Calculated properties

When intermetallic Co₃Ga₂Al₂(0001) surface (space group R3̄m) (12.8 Å thick film) is calculated with r2SCAN, the work function is 4.9 eV.
When intermetallic LuAu₃(100) surface (space group Pmmn) (9.8 Å thick film) is calculated with BEEF-vdW, the work function is 4.4 eV.